Calculated properties

At the MACE-MPA-0 (machine-learned potential) level, antimony replacing hafnium in tetragonal HfSrO$_{3}$ (substituted fraction x = 1/6) shows a substitutional energy of 7.02 eV.

At the r2SCAN level, ruthenium replacing platinum (site 1 of 3) in tetragonal AlPt$_{3}$ (P4/mbm, #127) (substituted fraction x = 1/24) shows a substitutional energy of 1.20 eV.

At the LDA level, lead replacing indium (site 1 of 2) in Al$_{5}$In$_{2}$As$_{7}$ (R3m, #160) (substituted fraction x = 1/6) (remark: doubtful: it includes the strain energy of another functional's geometry) shows a substitutional energy of 1.37 eV.

At the r2SCAN level, antimony replacing silicon in ordered Sn$_{0.5}$Ge$_{1.5}$SiN$_{4}$ (R$\bar{3}$m, #166) (substituted fraction x = 1/4) shows a substitutional energy of 4.74 eV.

According to r2SCAN+D3(BJ), selenium replacing oxygen (site 3 of 3) in Te$_{2}$O$_{3}$F$_{2}$ (P$\bar{1}$, #2) (substituted fraction x = 1/12) has a substitutional energy of 3.12 eV.

At the PET-OMat-S (machine-learned potential) level, cadmium replacing gallium (site 2 of 2) in Ga$_{6}$ZrMg (P4/mmm, #123) (substituted fraction x = 1/24) shows a substitutional energy of 0.30 eV.

According to r2SCAN+SOC, phosphorus replacing antimony in famatinite Cu$_{3}$SbS$_{4}$ (I$\bar{4}$2m, #121) (substituted fraction x = 1/4) (remark: doubtful: it includes the strain energy of another functional's geometry) has a substitutional energy of -0.18 eV.

According to PET-OMat-S (machine-learned potential), cadmium replacing calcium in Al$_{4}$Ni$_{2}$ScCa (Amm2, #38) (substituted fraction x = 1/4) has a substitutional energy of 0.75 eV.

At the LDA level, tellurium replacing iodine in TcNa$_{2}$I$_{6}$ (R$\bar{3}$, #148) (substituted fraction x = 1/24) (remark: doubtful: it includes the strain energy of another functional's geometry) shows a substitutional energy of 1.02 eV.

According to PBEsol, molybdenum replacing vanadium in Ir$_{3}$VCa$_{2}$ (P6$_{3}$/mmc, #194) (substituted fraction x = 1/6) has a substitutional energy of 0.48 eV.

According to HSE06, sulfur replacing arsenic (site 3 of 4) in ordered In$_{1.5}$Al$_{1.5}$NAs$_{2}$ (P3m1, #156) (substituted fraction x = 1/12) (remark: doubtful: it includes the strain energy of another functional's geometry) has a substitutional energy of -0.75 eV.

At the PET-MAD-S 1.6 (machine-learned potential) level, Pt substituting for Ag (site 2 of 4) in Ag7Cu2 (P-3m1) (1 in 28) shows a substitutional energy of -0.44 eV.

According to SevenNet-0 (machine-learned potential), copper replacing magnesium (14-fold site) in ZnAgAu$_{4}$Mg$_{2}$ (P4/mmm, #123) (substituted fraction x = 1/8) has a substitutional energy of 1.44 eV.

According to MS-B86bl, germanium replacing tin in SnAu$_{3}$Sc$_{4}$ (R$\bar{3}$m, #166) (substituted fraction x = 1/4) (remark: doubtful: it includes the strain energy of another functional's geometry) has a substitutional energy of -0.30 eV.

At the MACE-MPA-0 (machine-learned potential) level, lanthanum replacing calcium in RuCaO$_{4}$ (I4$_{1}$/amd, #141) (substituted fraction x = 1/6) shows a substitutional energy of -1.95 eV.

At the PBEsol level, Ga substituting for Ge in Mn2Co3Ge (P-3m1) (1 in 6) shows a substitutional energy of 0.03 eV.

At the PBEsol level, zirconium replacing titanium (site 1 of 2) in Ti$_{2}$HfSiC$_{4}$ (P3m1, #156) (substituted fraction x = 1/8) shows a substitutional energy of 0.22 eV.

According to r2SCAN-L, zinc replacing copper in CuPSe (Pnma, #62) (substituted fraction x = 1/8) (remark: doubtful: it includes the strain energy of another functional's geometry) has a substitutional energy of -0.38 eV.

According to PBEsol, copper replacing iron in orthorhombic FeB$_{4}$ (substituted fraction x = 1/8) has a substitutional energy of 3.28 eV.

According to PET-OMat-S (machine-learned potential), titanium replacing rhodium in CsCl-type InRh (Pm$\bar{3}$m, #221) (substituted fraction x = 1/16) has a substitutional energy of 1.10 eV.

At the PBEsol level, silicon replacing nitrogen (6-fold site) in ordered Mg$_{2.5}$Zn$_{0.5}$N$_{2}$ (Pmmn, #59) (substituted fraction x = 1/16) shows a substitutional energy of 3.93 eV.

At the SevenNet-0 (machine-learned potential) level, arsenic replacing sulfur (2-fold site) in SrB$_{2}$S$_{4}$ (R$\bar{3}$, #148) (substituted fraction x = 1/24) shows a substitutional energy of 1.66 eV.

According to LDA, bismuth replacing germanium (next to 2 Ge and 2 Sn) in ordered Sn$_{0.5}$Ge$_{0.5}$ (Cm, #8) (substituted fraction x = 1/18) (remark: doubtful: it includes the strain energy of another functional's geometry) has a substitutional energy of 0.55 eV.

According to PBEsol, chlorine replacing oxygen (site 1 of 2) in inverse trirutile V$_{2}$WO$_{6}$ (substituted fraction x = 1/24) (remark: doubtful) has a substitutional energy of 2.82 eV.